Q: What does scalar-relativistic Hartree-Fock give for a pair of neutral C and Mg atoms in vacuum (lowest-energy electronic solution found, vs. two non-interacting atoms) (remark: not checked against measurements)?
A: The E_int at R = 1.3 Å is 8.459 eV, the E_int at R = 1.4 Å is 4.865 eV, the E_int at R = 1.5 Å is 2.395 eV, the E_int at R = 1.6 Å is 0.754 eV, the E_int at R = 1.8 Å is -0.925 eV and the E_int at R = 2 Å is -1.412 eV.

Q: What does r2SCAN meta-GGA give for LuSi (Cmcm)?
A: The a-axis lattice constant is 4.1351 Å, the b-axis length is 10.2317 Å and the cell parameter along the c axis is 3.7484 Å.
When it is measured, a = 4.15, c = 3.75 Å (on the paper's own axes).

Q: What does ωB97M-V//ωB97X-D3(BJ) give for the gas-phase dissociative ionization e⁻ + CF3CH2CHF2 → CHF2CH2⁺ (rearranged) + CF3 + 2 e⁻ (parent molecule: 1,1,1,3,3-pentafluoropropane)?
A: The thermodynamic threshold energy at 0 K is 11.76 eV.

Task: estimate the ωB97M-V//ωB97X-D3(BJ) result for gaseous GeH3Me (name: methylgermane) (remark: not checked against measurements).
Answer: IE_v 11.25 eV and adiabatic IE to a weakly bound cationic complex of fragments 9.62 eV

Task: estimate the CCSD(T)//PBE0-D3(BJ) result for the gas-phase reaction AsMe2(NEtMe) → AsMe2 + NEtMe (remark: not checked against measurements).
Answer: bond dissociation enthalpy at 298 K 241.4 kJ/mol

Task: estimate the HISS result for N occupying the oxygen site in a-InGaZnO4 (at an O site originally bonded to Ga at 1.88 Å, Zn at 2.06 Å, Ga at 2.15 Å, In at 2.18 Å) (remark: a learned potential made the glass; not checked against measurements, and a related check on crystals missed; a single hole may be bound too weakly; one site in one model; may include the glass's own relaxation).
Answer: (0/1-) charge transition level below the CBM 1.32 eV and (0/1-) charge transition level above the VBM 1.94 eV

Q: What does r²SCAN ΔSCF on r²SCAN+rVV10 geometries give for a surface Al atom (bonded to 2 F and 3 O, and to O of the adsorbate; 0.8 Å below the adsorbate-free surface's top heavy atom; one of 2 alike) beside reacted atomic O (turned into FO (with F from the slab, on Al)) on fluorinated α-Al2O3(0001), with 15.3 bridging F per nm² (coverage 0.73 per nm²) (remark: its lab check passed, but had no case like this; its calibration, in a metal, may not carry over; other products may be lower)?
A: The Al 2p3/2 binding energy (referenced to the vacuum level of the adsorbate-free surface, calibrated to one measured line) is 81.55 eV.

Q: What does DFT-LDA give for titanium-doped ZrO2 in the polar Pca2_1 phase, Ti on 6.25% of cation sites ((001) thin film, in-plane biaxial strain +2%, one Zr30Ti2O64 quasirandom supercell, homogeneous ferroelectric switching along the polar/spacer layer-exchange path) (remark: the same calculation in r2SCAN+rVV10 missed its lab check; probably an upper bound; real films switch at far lower fields)?
A: The homogeneous-switching coercive field from the path's steepest slope, forward is 33.8 MV/cm and the intrinsic coercive field for backward switching, from the steepest slope of the energy path is 26.5 MV/cm.

Task: estimate the r²SCAN+rVV10 result for polar orthorhombic (Pca21) Hf0.25Zr0.75O2 with Ce on 6.25% of the cation sites (stress-free, one quasi-random Zr23Hf7Ce2O64 cell, uniform polarization reversal with oxygen crossing the cation planes, through Pbcm) (remark: not checked against measurements).
Answer: ΔE_sw (switching barrier) 136.6 meV per formula unit, energy offset of the reversed-polarization state from the starting state, without dopant migration -0.4 meV per formula unit and P_s along c (ΔP/2) 68.2 μC cm⁻²

Task: estimate the HSE06 on r²SCAN geometries result for a Zn atom (neighbours O at 1.92, 1.94, 2.03 and 2.14 Å; H at 1.83 Å; nearest metal Zn at 2.79 Å; 1.83 Å from the defect) at interstitial H (charge 0; as H on metal; nearest metals Zn at 1.7 Å, Zn at 1.8 Å, Zn at 1.9 Å, Zn at 2.8 Å and Zn at 3.5 Å) in amorphous gallium zinc oxide with an atomic Ga:Zn ratio of 1:2 (remark: a learned potential made the glass; the structure isn't a minimum in HSE06; this form is never the stable one in HSE06).
Answer: s contribution to the local spin moment in the PAW sphere -0.003 electrons, p-orbital spin population in the atom's PAW sphere 0.002 electrons and d contribution to the atomic spin moment inside the PAW sphere 0.030 electrons

Q: What does ωB97M-V/SMD//B3LYP-D4 give for V-O bond breaking by HF(aq) in V2O5 modeled as a VO(OH)2-OVO(OH)2 cluster (3 additional explicit water molecules, 1 M etchant, pathway in which the metal first binds the incoming group) (remark: this method missed its lab check; includes the metal's uptake of water; the metal may hold too few waters; forms with a further bridge, which can be much lower, were left out)?
A: The Gibbs free energy of the reactant complex relative to the separated reactants at 25 °C is 35.6 kJ/mol, the relative Gibbs energy of TS1 (V-F formation, 25 °C, separated reactants taken as zero) is 38.1 kJ/mol, the ΔG of the intermediate vs. separated reactants (bond intact, new ligand other than H2O on the metal, 25 °C) is 2.8 kJ/mol, the free energy of the second transition state (V–O bond breaking) relative to the isolated reactants at 25 °C is 55.9 kJ/mol and the relative Gibbs energy of the post-reaction complex (25 °C, separated reactants as zero) is 33.5 kJ/mol.

Q: What does r²SCAN+rVV10 give for CH4 adsorbed on Si(111), with one Cl on each top Si atom (coverage 0.87 per nm², intact)?
A: The substrate deformation energy E_def,sub is 0.00 eV, the adsorbate preparation energy is 0.00 eV, the adsorbate-surface interaction energy relative to the deformed fragments is -0.10 eV, the non-local van der Waals contribution to the adsorption energy is -0.07 eV, the ΔZPE of adsorption is 0.02 eV and the harmonic wavenumber of the highest-frequency adsorbate mode is 3147 1/cm.

Q: What does RPBE on rescaled rev-vdW-DF2 geometries give for Al in place of one Mo atom 1.5 Å below the Si-terminated Mo3Si(110) surface (remark: the same calculation in rev-vdW-DF2 missed its lab check on pure metals)?
A: The energy to replace one molybdenum atom with aluminum using the elemental solids as reservoirs is 0.53 eV and the segregation energy ΔE_seg referenced to a like site 4.1 Å beneath the surface (negative values favour this site) is -0.17 eV.

Q: What does r2SCAN meta-GGA give for Pb-doped polar orthorhombic Hf0.5Zr0.5O2 (Pca2₁) with Pb on 6.25% of cation sites and charge-compensating vacancies on 3.12% of O sites (unstressed, one Hf15Zr15Pb2O62 special quasi-random structure, single-domain, long axis labelled 1, positive 3 along the polarization relative to the fluorite parent phase) (remark: not checked against measurements)?
A: The piezo coefficient d33 is -1.3 pm/V, the piezo coefficient d31 is -4.0 pm/V, the piezo coefficient d32 is -3.3 pm/V, the piezo coefficient d15 is -3.7 pm/V, the piezo coefficient d24 is 7.2 pm/V and the thin-film piezoelectric coefficient d33,f along c, substrate-clamped is -3.47 pm/V.

Task: estimate the HISS result for oxygen vacancy near the a-SiO2/a-InGaZnO4 interface (model 2) (distance to interface 2 = 3.4 Å, in a-InGaZnO4, nearest neighbors 1 × Ga, 1 × In, 1 × Zn) (remark: one site in one model; includes a wider rearrangement of the stack; a lower structure may be missing; the same calculation in HSE06 missed its lab check).
Answer: U_eff (q = +1) -0.35 eV

Q: What does DD-PBE0 give for oxygen vacancy (V_O) in amorphous indium gallium zinc oxide with In:Ga:Zn = 1:3:6 (mean across sites) (remark: a learned potential made the glass; not checked against measurements; in r2SCAN it would probably ionise first at most sites; a larger cell would probably lower r2SCAN's barrier at most sites)?
A: The lowest single-step vacancy migration energy, charge state 0 is 1.75 eV.

Q: What does LAK on r²SCAN geometries give for an In atom (bonded to 5 O; 2.07 Å from the defect) at an O vacancy (charge +2; the missing O was bonded to 4 In; nearest metals In at 2.1 Å, In at 2.3 Å, In at 2.6 Å, In at 2.7 Å and Zn at 3.0 Å) in amorphous indium zinc oxide with an atomic In:Zn ratio of 1:1 (remark: such values missed their lab check, which had only other elements; a learned potential made the glass; includes a lasting rearrangement of the glass)?
A: The ¹¹⁵In quadrupole coupling C_Q (eQV_zz/h) is -295 MHz.

Task: estimate the GGA-PBEsol result for S migration by the interstitial mechanism in bixbyite In2O3 (Ia-3) (path: the lowest for long-range travel, charge +2) (remark: a rival form or path lies close; not checked against measurements).
Answer: volume of migration, defined as +∂E_m/∂p -0.7 Å3, dE_m/dε for in-plane biaxial strain, (001) plane (ε > 0 in tension, min. over orientations) -56 meV/%, strain derivative of the migration barrier for biaxial strain in the (001) plane (tensile positive), maximum over orientations 133 meV/%, lowest (signed) strain coefficient of the migration energy among orientations, under uniaxial tension along [110] -95 meV/% and (∂E_m/∂ε)_max over orientations, uniaxial stress along [110], tension positive 78 meV/%

Task: estimate the HSE06 hybrid DFT result for a Ti_i center in diamond-cubic Ge (ground-state structure at each charge state q).
Answer: ΔE^f (q = +2, E_F = E_v, hydrostatic, ΔV/V_0 = -1.5%) 112 meV, ΔE^f (q = +2, E_F = E_v, hydrostatic, ΔV/V_0 = +1.5%) -106 meV, change in defect formation energy at -2% biaxial strain in the (001) plane, most favorable orientation, charge state +2, Fermi level at the VBM 396 meV, change in defect formation energy at +2% biaxial strain in the (001) plane, most favorable orientation, charge state +2, Fermi level at the VBM 171 meV, strain-induced shift in formation energy for the lowest-energy defect orientation, uniaxial stress along [110], -1% strain, q = +2, E_F = E_VBM 181 meV and strain-induced shift in formation energy for the lowest-energy defect orientation, uniaxial stress along [110], +1% strain, q = +2, E_F = E_VBM 38 meV

Task: estimate the transition-state theory on optB88-vdW//r²SCAN+rVV10 result for the reaction Et2S → C2H5S* + C2H5* (Et2S = diethyl sulfide) on bare Mo(110) (1.12 nm² cell, gas at 10 Pa) (remark: r2SCAN+rVV10 missed its lab check on sticking probabilities; with estimated vibrations).
Answer: log10 of the forward rate constant from the adsorbed state (s⁻¹) at 250 °C 6.1

Q: What does RPBE//r²SCAN+rVV10 give for the reaction Ga(acac)2* + F* → Ga vacancy + GaF(acac)2(g) at a top Ga atom (originally bonded to 5 F) on 5-fold site on the GaF3(01-12) surface (2.01 nm² surface cell) (remark: not checked against measurements; a state may be metastable)?
A: The energy required for desorption of the etch product is 0.11 eV.

Q: What does transition-state theory with Eckart tunneling on PW6B95-D3(BJ)//ωB97X-D3(BJ) give for the protolytic elimination of HBr from BBr3 + CH3OH to form BBr2OCH3 in the gas phase (remark: the same calculation in ωB97M-V missed its lab check on rates)?
A: The log₁₀[k_∞(100 °C)/(cm³ molec⁻¹ s⁻¹)] is -15.9, the log₁₀[k_∞(200 °C)/(cm³ molec⁻¹ s⁻¹)] is -15.6, the log₁₀[k_∞(300 °C)/(cm³ molec⁻¹ s⁻¹)] is -15.3 and the log₁₀[k_∞(400 °C)/(cm³ molec⁻¹ s⁻¹)] is -15.1.

Task: estimate the r2SCAN meta-GGA result for vacancy-compensated antipolar Pbca-HfO2 (6.25 cation% La, 6.25 cation% Y, 3.12% of O sites vacant) (zero pressure, one Hf28La2Y2O62 SQS) (remark: not checked against measurements).
Answer: smallest pseudocubic lattice constant 5.065 Å, intermediate pseudocubic lattice parameter 5.145 Å and pseudocubic long-axis length 5.277 Å

Q: What does HSE06 on r²SCAN geometries give for an In atom (neighbours O at 2.05, 2.13, 2.13, 2.14 and 2.21 Å; nearest metal In at 3.04 Å; 5.75 Å from the defect) at an O vacancy holding two H (charge +1; as H2; the missing O was bonded to 2 In and 2 Zn; nearest metals In at 2.1 Å, Zn at 2.3 Å, In at 2.6 Å, Zn at 3.0 Å and Ga at 3.4 Å) in amorphous indium gallium zinc oxide with an atomic ratio of In:Ga:Zn = 1:1:2 (remark: not checked against measurements; a learned potential made the glass; it may ionize in a larger cell; this method's Ga and In couplings were 30 to 70% too small in two measured radicals; the isotropic part lacks core polarization; this form is never the stable one in HSE06)?
A: The isotropic hyperfine constant A_iso of ¹¹⁵In is 104 MHz, the smallest-magnitude eigenvalue of the In-115 hyperfine matrix is 102 MHz, the principal value of A(¹¹⁵In) with the second-largest magnitude is 102 MHz and the A_max(¹¹⁵In) (hyperfine principal value of largest magnitude) is 109 MHz.

Q: What does LAK with a full core hole on r²SCAN geometries give for an O atom (neighbours Zn at 1.98 Å (which has 5 O), Ga at 2.01 Å (5 O), In at 2.18 Å (5 O), In at 2.25 Å (5 O); 2.79 Å from the defect) at an O vacancy (charge +2; the missing O was bonded to 3 In; nearest metals In at 2.3 Å, In at 2.5 Å, In at 2.7 Å, Ga at 3.3 Å and Ga at 3.9 Å) in amorphous indium gallium zinc oxide with an atomic ratio of In:Ga:Zn = 1:2:1 (1 eV broadening applied, energy calibrant: measured ZnO peak) (remark: such values missed their lab check; a learned potential made the glass)?
A: The leading-edge position of the O K-edge XAS at σ_abs = 0.25 Mb is 531.65 eV, the O K-edge XAS intensity-weighted average energy (IWAE, 528–548 eV) is 538.51 eV, the O K-edge XAS peak position (1st of 5 peaks) is 532.9 eV, the absorption peak position E_peak at the O K edge (peak 2 of 5) is 535.5 eV, the energy of the 3rd of 5 absorption maxima at the oxygen K edge is 538.1 eV and the energy of the 4th of 5 peaks in the oxygen K-edge X-ray absorption spectrum is 540.2 eV.

Q: What does r²SCAN+rVV10//rev-vdW-DF2 give for Ta(NH)F4(ads) → TaF4(ads) + NH(ads) on ε-TaN(10-11) (N termination) (remark: the same calculation in rev-vdW-DF2 missed its lab check)?
A: The energy barrier for the surface reaction from the adsorbed initial state is 0.57 eV.

Q: What does PBE0-D3(BJ) give for gaseous GeMe3(OiPr)?
A: The molecular dipole is 1.49 D, the HOMO level is -7.13 eV, the computed energy difference between the LUMO and the HOMO is 6.83 eV, the zero-point vibrational energy is 545.8 kJ/mol, the entropy at 298 K and standard pressure is 474 J/(mol K) and the harmonic frequency of the strongest IR band is 836 1/cm.

Task: estimate the PBEsol ΔSCF on r²SCAN+rVV10 geometries result for a surface Al atom (bonded to 6 Ru and 3 Al, and to C of the adsorbate; level with the adsorbate-free surface's top heavy atom) beside reacted CF (split into C (on Al and Ru) and F (on Al and Ru)) on bare RuAl(110) (coverage 1.00 per nm²) (remark: its lab check passed, but had no case like this; other products may be lower).
Answer: ΔBE(Al 2p3/2) vs. the substrate peak 0.54 eV

Task: estimate the HSE06 hybrid DFT result for Au_ad on free-standing puckered single-layer SnSe (remark: such values missed their lab check).
Answer: (1+/1-) charge transition level above the VBM 0.98 eV, (1+/1-) charge transition level below the CBM 0.62 eV and (+1/-1) charge transition level relative to the vacuum level -3.80 eV

Q: What does r2SCAN meta-GGA give for ordinary-density a-SiO2 from a bond-switching model, with one extra In atom (charge state +3, E_F at midgap, averaged over the lowest-energy site of each cell) (remark: not checked against measurements; the glass is a bond-switching model)?
A: The formation energy with μ_In = E(bulk In) is 7.18 eV and the solution energy referenced to the isolated In atom is 4.78 eV.

Task: estimate the r²SCAN with HSE06 band edges result for a Cl_O center in rock-salt MgO (using elemental reference phases for the atomic chemical potentials) (remark: not checked against measurements).
Answer: formation energy with the Fermi level at midgap 4.51 eV and defect charge state q (E_F at midgap) 1 e

Q: What does a collision-limit estimate on PBE0-D3(BJ) give for the gas-phase reaction GeF4(NMe3) → GeF4 + NMe3 (remark: not checked against measurements)?
A: The upper-bound log10 k(p→∞) at 200 °C, with k in s⁻¹ is 9.2, the upper-bound log10 k(p→∞) at 300 °C, with k in s⁻¹ is 10.8 and the upper-bound log10 k(p→∞) at 400 °C, with k in s⁻¹ is 11.9.